Simulation summary

In experiments on unstrained MgSiO3 (enstatite, Pbca), the band gap is 8.8 eV (300 K, normal-incidence specular reflectance). post-perovskite magnesium metasilicate (uniaxial strain ∥ [010]: -1%) was studied in DD-r²SCANH, where its calculated bandgap equals 9.09 eV.
monoclinic Mo3Ag in P2/m was studied in EAM (force field), where its mean atomic volume equals 16.4 Å^3/atom.